First-principles data

Crystal & Case & Method & Remark & Activation barrier from the adsorbed reactant [eV] \\
\hline
the reaction HCOOH* → CHOH* + O* on Ru(10-15) precovered with 0.6 cymene per nm² & 1.69 nm² cell, cymene: p-cymene & optB88-vdW//rev-vdW-DF2 & the same calculation in rev-vdW-DF2 missed its lab check on clean surfaces' barriers; an adsorbed state may be short-lived; the barrier may be far too high, as the path may not begin at the reactant's lowest pose; the search may have missed a lower arrangement of the layer & 0.86 \\